Computed values

Si(111) slab with every first-layer Si singly terminated by H, Cl atom (in Cl3Hf; bonded to Hf; one of 3 alike) of the adsorbed product of the step Si-H* + HfCl4 → Si-HfCl3* + HCl, adsorbed at an areal density of 0.87/nm²
functional: HSE06 ΔSCF on r2SCAN+rVV10 geometries
remark: its lab check passed, but had no case like this; the product may have lower forms
BE(Cl 2p3/2) relative to E$_{vac}$ of the surface prior to adsorption (single-line experimental calibration): 204.55 eV

hydroxylated monoclinic HfO2(-111), with 2.3 terminal OH and 2.3 bridging OH per nm², Cl atom (in Cl5Si2; bonded to Si, and to Hf of the surface; one of 2 alike) of the adsorbed product of the step O-H* + Si2Cl6 → O-Si(SiCl3)Cl2* + HCl (SiCl3 = trichlorosilyl), coverage 0.76 per nm²
functional: r2SCAN ΔSCF on r2SCAN+rVV10 geometries
remark: its lab check passed, but had no case like this; the product may have lower forms
BE(Cl 2p3/2) relative to E$_{vac}$ of the surface prior to adsorption (single-line experimental calibration): 204.04 eV

NH$_2$/H-terminated AlN(10$\bar{1}$0) (one NH$_2$ on each top-layer Al, one H on each top-layer N), Cl atom (in Cl3Hf; bonded to Hf; accepting an H bond from N; one of 3 alike) of the adsorbed product of the step N-H* + HfCl4 → N-HfCl3* + HCl, adsorbed at an areal density of 1.08/nm²
functional: HSE06 ΔSCF on r2SCAN+rVV10 geometries
remark: its lab check passed, but had no case like this; the product may have lower forms
BE(Cl 2p3/2) relative to E$_{vac}$ of the surface prior to adsorption (single-line experimental calibration): 202.75 eV

bare α-Al2O3(0001), Cl atom (bonded to Si, and to Al of the surface) of intact adsorbed SiMe3Cl, coverage 0.73 per nm²
functional: PBEsol ΔSCF on r2SCAN+rVV10 geometries
remark: its lab check passed, but had no case like this; at best metastable, as a reacted form is lower
BE(Cl 2p3/2) relative to E$_{vac}$ of the surface prior to adsorption (single-line experimental calibration): 205.92 eV

clean (111) surface of rhodium, Cl atom (bonded to 3 Rh of the surface) of reacted NbCl5 (split into Cl4Nb (on Rh) and Cl (on Rh)), adsorbed at an areal density of 1.01/nm²
functional: PBEsol ΔSCF on r2SCAN+rVV10 geometries
remark: its lab check passed, but had no case like this; other products may be lower
Cl 2p3/2 core-level binding energy (CLBE, Fermi-level reference, aligned to one measured peak): 198.73 eV

bare Ir(111), Cl atom (bonded to 3 Ir of the surface) of the adsorbed product of the step BCl3 → BCl2* + Cl*, coverage 0.98 per nm²
functional: RPBE ΔSCF on r2SCAN+rVV10 geometries
remark: its lab check passed, but had no case like this; the product may have lower forms
Cl 2p3/2 core-level binding energy (CLBE, Fermi-level reference, aligned to one measured peak): 198.84 eV

clean surface of InGaZnO$_4$ in the amorphous phase, Cl atom (in Cl5Si2; bonded to Si, and to Zn of the surface) of reacted Si2Cl6 (split into Cl5Si2 (on O and Zn) and Cl (on Ga)), adsorbed at an areal density of 0.86/nm²
functional: r2SCAN ΔSCF on r2SCAN+rVV10 geometries
remark: its lab check passed, but had no case like this; one small patch, and a learned potential made the glass; other products may be lower
BE(Cl 2p3/2) relative to E$_{vac}$ of the surface prior to adsorption (single-line experimental calibration): 206.38 eV

clean (111) surface of copper, Cl atom (in Cl5Si2; bonded to Si; Cl-Si 2.07 Å) of reacted Si2Cl6 (split into Cl5Si2 (on Cu) and Cl (on Cu)), adsorbed at an areal density of 1.14/nm²
functional: PBEsol ΔSCF on r2SCAN+rVV10 geometries
remark: its lab check passed, but had no case like this; other products may be lower
Cl 2p3/2 core-level binding energy (CLBE, Fermi-level reference, aligned to one measured peak): 199.57 eV

bare Pnma-NiSi(010) (shortest cell edge along b), Cl atom (bonded to Al, and to Ni of the surface) of intact adsorbed AlCl3, adsorbed at an areal density of 0.89/nm²
functional: PBEsol ΔSCF on r2SCAN+rVV10 geometries
remark: its lab check passed, but had no case like this; the thin slab distorts; the surface is metastable, as it has a lower form
Cl 2p3/2 core-level binding energy (CLBE, Fermi-level reference, aligned to one measured peak): 199.01 eV

bare β-Si3N4(0001), Cl atom (bonded to H, and to Si of the surface) of intact adsorbed HCl, coverage 0.67 per nm²
functional: HSE06 ΔSCF on r2SCAN+rVV10 geometries
remark: its lab check passed, but had no case like this; the surface is metastable, as it has a lower form; at best metastable, as a reacted form is lower
BE(Cl 2p3/2) relative to E$_{vac}$ of the surface prior to adsorption (single-line experimental calibration): 207.78 eV

(0001) face of ruthenium with 25% of its hcp hollows filled by oxygen in a 2×2 superstructure, Cl atom (bonded to 3 Ru of the surface) of adsorbed atomic Cl, adsorbed at an areal density of 0.99/nm²
functional: RPBE ΔSCF on r2SCAN+rVV10 geometries
Cl 2p3/2 core-level binding energy (CLBE, Fermi-level reference, aligned to one measured peak): 198.77 eV

α-cristobalite SiO$_2$(101) with 4.9 Q³ silanols/nm², Cl atom (bonded to Ta; Cl-Ta 2.35 Å; one of 4 alike) of intact adsorbed TaCl5, adsorbed at an areal density of 0.61/nm²
functional: r2SCAN ΔSCF on r2SCAN+rVV10 geometries
remark: its lab check passed, but had no case like this
BE(Cl 2p3/2) relative to E$_{vac}$ of the surface prior to adsorption (single-line experimental calibration): 204.75 eV

bare Co(0001), Cl atom (bonded to 3 Co of the surface; one of 2 alike) of reacted AlCl3 (split into AlCl (on Co) and 2 × Cl (on Co)), coverage 1.19 per nm²
functional: PBEsol ΔSCF on r2SCAN+rVV10 geometries
remark: its lab check passed, but had no case like this; other products may be lower
Cl 2p3/2 core-level binding energy (CLBE, Fermi-level reference, aligned to one measured peak): 198.70 eV

hydroxylated MgO(111), with 13.1 bridging OH per nm², Cl atom (bonded to Si; one of 2 alike) of intact adsorbed SiCl4, coverage 1.09 per nm²
functional: PBEsol ΔSCF on r2SCAN+rVV10 geometries
remark: its lab check passed, but had no case like this; a bond of the surface opens
BE(Cl 2p3/2) relative to E$_{vac}$ of the surface prior to adsorption (single-line experimental calibration): 202.31 eV

Mo(110) slab with a p(2×1) array of O adatoms in threefold-coordinated hollows (½ monolayer), Cl atom (bonded to 3 Mo of the surface) of reacted AlCl3 (split into AlCl2 (on O) and Cl (on Mo)), adsorbed at an areal density of 0.89/nm²
functional: r2SCAN ΔSCF on r2SCAN+rVV10 geometries
remark: its lab check passed, but had no case like this; other products may be lower
Cl 2p3/2 core-level binding energy (CLBE, Fermi-level reference, aligned to one measured peak): 198.98 eV

RuAl(110) (clean surface), Cl atom (bonded to Al) of intact adsorbed AlCl3, adsorbed at an areal density of 1.00/nm²
functional: r2SCAN ΔSCF on r2SCAN+rVV10 geometries
remark: its lab check passed, but had no case like this; at best metastable, as a reacted form is lower
Cl 2p3/2 core-level binding energy (CLBE, Fermi-level reference, aligned to one measured peak): 198.53 eV

bare GaN(10-10), Cl atom (in ClMoO2; bonded to Mo, and to Ga of the surface) of the adsorbed product of the step MoO2Cl2 → MoO2Cl* + Cl*, coverage 1.01 per nm²
functional: PBEsol ΔSCF on r2SCAN+rVV10 geometries
remark: its lab check passed, but had no case like this; the product may have lower forms
BE(Cl 2p3/2) relative to E$_{vac}$ of the surface prior to adsorption (single-line experimental calibration): 204.05 eV

bare NiAl(110), Cl atom (bonded to Si; one of 2 alike) of intact adsorbed SiH2Cl2, coverage 1.08 per nm²
functional: RPBE ΔSCF on r2SCAN+rVV10 geometries
remark: its lab check passed, but had no case like this; partly dissociated, with a bond stretched by over 18%
Cl 2p3/2 core-level binding energy (CLBE, Fermi-level reference, aligned to one measured peak): 199.20 eV

clean (110) surface of tungsten, Cl atom (in Cl2Mo; bonded to Mo, and to W of the surface; one of 2 alike) of reacted MoCl5 (split into Cl2Mo (on W) and 3 × Cl (on W)), adsorbed at an areal density of 0.88/nm²
functional: PBEsol ΔSCF on r2SCAN+rVV10 geometries
remark: its lab check passed, but had no case like this; other products may be lower
Cl 2p3/2 core-level binding energy (CLBE, Fermi-level reference, aligned to one measured peak): 199.00 eV